First-principles data

1. CrPd2O6 (P-1, triclinic), 600 K: r2SCAN+rVV10 median velocity of phonons carrying heat along the best-conducting direction 3.9 km/s, median heat-carrier lifetime in the most thermally conductive direction 3.1 ps
2. AcTlI (R-3m, rhombohedral), 300 K: r2SCAN+rVV10 median vg of heat-carrying phonons along the direction of lowest κ 0.51 km/s, median lifetime of heat-carrying phonons along the direction of lowest thermal conductivity 41 ps
3. CrBON (Pmc21), at 300 K: r2SCAN median velocity of phonons carrying heat along the best-conducting direction 3.8 km/s, median heat-carrier lifetime in the most thermally conductive direction 4.7 ps
4. AlGeTe (R-3m, rhombohedral), 600 K: r2SCAN+rVV10 median vg of heat-carrying phonons along the direction of lowest κ 0.87 km/s, median lifetime of heat-carrying phonons along the direction of lowest thermal conductivity 41 ps